First-principles data

When VO(SeO3)·H2O [P-1] is calculated with r2SCAN+U+rVV10, the nearest neighbours (H–O) is 0.97 Å, the nearest neighbours (V–O) is 1.60 Å and the nearest neighbours (Se–O) is 1.67 Å.

We ran r2SCAN+U on Ac2MgVO6 [R-3] and found that its mean Bader basin volume (Mg) is 4.3 Å³, its mean Bader basin volume (Ac) is 19.8 Å³, its mean Bader basin volume (V) is 6.6 Å³ and its mean Bader basin volume (O) is 12.3 Å³.

When Mg30ZnNbO32 [P4/mmm] is calculated with r2SCAN shifted to the HSE06 gap, the calculated onset above band gap is 3.25 eV, the onset of direct absorption at 10 per μm is 6.44 eV, the direct absorption at 589 nm is 0.00 per μm and the efficiency of an ideal solar cell 0.5 μm thick by direct absorption is 0.3 %.

When CrNi9In2 [P4/mmm] is calculated with DFT (r2SCAN), the states at the Fermi level per eV per atom of its element (Cr 3d) is 0.97, the states at the Fermi level per eV per atom of its element (Ni 3d) is 0.98, the states at the Fermi level per eV per atom of its element (In 5s) is 0.040 and the states at the Fermi level per eV per atom of its element (In 5p) is 0.12.

When Sr2MgCu3Sb4 [P-4m2] is calculated with DFT (r2SCAN), the nearest neighbours (Cu–Sb) is 2.59 Å, the nearest neighbours (Mg–Sb) is 2.81 Å and the nearest neighbours (Sr–Cu) is 3.51 Å.

When ZnCo4Se8 [F-43m] is calculated with DFT (r2SCAN), the states at the Fermi level per eV per atom of its element (Zn 3d) is 0.038, the states at the Fermi level per eV per atom of its element (Co 3d) is 0.87 and the states at the Fermi level per eV per atom of its element (Se 4p) is 0.65.

When Cs3Ga4Al5 [I-4m2] is calculated with DFT (r2SCAN), the formation energy is -0.13 eV per atom.

We ran DFT (r2SCAN) on TiNb3Sn2B2 [P3m1] and found that its states at Fermi level with spin-orbit coupling is 0.48 per eV per atom.

We ran r2SCAN+rVV10 on CsTbZnS3 [Cmcm] and found that its electron density of states mass is 0.87 m_e, its effective density of conduction states at 300 K is 2.1e+19 per cm³, its distance to the next conduction band is 0.28 eV, its hole mass is 0.93 m_e, its hole density of states mass is 1.6 m_e and its effective density of valence states at 300 K is 5.3e+19 per cm³.

We ran DFT (r2SCAN) on ZnIn2SnF6 [R-3] and found that its formation energy is -2.16 eV per atom.

We ran DFT (r2SCAN) on LiP2 [P2_1/c] and found that its energy above hull is 0.0 meV/atom, its cohesive energy is 3.26 eV/atom and its density is 2.05 g/cm³.

We ran DFT (r2SCAN) on Na2Sr7Al6F34 [C2/m] and found that its elastic constant (C11) is 126 GPa, its elastic constant (C12) is 52.9 GPa, its elastic constant (C13) is 46.2 GPa, its elastic constant (C22) is 123 GPa, its elastic constant (C23) is 48.7 GPa and its elastic constant (C33) is 119 GPa.

We ran r2SCAN shifted to the HSE06 gap on YMoB4 [Pbam] and found that its calculated onset above band gap is 0.14 eV, its onset of direct absorption at 10 per μm is 0.99 eV, its direct absorption at 589 nm is 53 per μm and its efficiency of an ideal solar cell 0.5 μm thick by direct absorption is 14.5 %.

We ran DFT (r2SCAN) on CaScIO6 [P-31c] and found that its mean Bader basin volume (Ca) is 12.5 Å³, its mean Bader basin volume (Sc) is 8.5 Å³, its mean Bader basin volume (I) is 8.3 Å³ and its mean Bader basin volume (O) is 15.1 Å³.

When Rh3IrZn2 [P4/mmm] is calculated with DFT (r2SCAN), the mean Bader basin volume (Rh) is 15.0 Å³, the mean Bader basin volume (Ir) is 15.0 Å³ and the mean Bader basin volume (Zn) is 10.7 Å³.

When Ba2RhO4 [I4_1/acd] is calculated with DFT (r2SCAN), the states at the Fermi level per eV per atom of its element (Ba 5d) is 0.058, the states at the Fermi level per eV per atom of its element (Rh 4d) is 1.41 and the states at the Fermi level per eV per atom of its element (O 2p) is 0.28.